{"formula": "ScNiIn", "sg": "Pmma", "xc": "r²SCAN", "relative spread of the superconducting gap Δk across the Fermi surface in r2SCAN [%]": 41, "r2SCAN superconducting coherence length in the clean limit [nm]": 189, "London magnetic penetration depth of the defect-free crystal from r2SCAN [nm]": 78, "electron–phonon coupling constant times mean square phonon energy [meV²]": 160, "α²F-weighted log-average phonon energy from r2SCAN [meV]": 13.1}
{"formula": "CuIn2Se4", "sg": "Fd-3m", "xc": "r2SCAN+rVV10", "transparency bandwidth above the lowest plasmon energy [eV]": 0.00, "bandwidth of hyperbolic dispersion [eV]": 0.00, "chroma": 9, "CIELAB L*": 51, "a*": -1, "b* color value (+ yellow, − blue)": -9}
{"formula": "RaAg2GeS4", "sg": "I222", "xc": "HSE06", "theoretical band gap [eV]": 1.71}
{"formula": "chalcopyrite BeSnP2", "case": "(116)-oriented surface", "xc": "r2SCAN+rVV10", "surface energy [J/m²]": 1.22}